DFT results

Task: estimate the DFT (PBEsol) result for a selenium dopant on an arsenic site (Se_As) in tetragonal As2 Hg1 Ra2 in #127 (on 1 of 12 sublattice sites).
Answer: density of states within about 0.4 eV of the Fermi level 0.345 states/eV per atom

Q: What does DFT (PBEsol) give for a phosphorus dopant on a sulfur site (P_S) in rhombohedral C1 S3 Te3 Y8 in #166 (on 1 of 6 sublattice sites)?
A: The density of states within about 0.4 eV of the Fermi level is 0.465 states/eV per atom.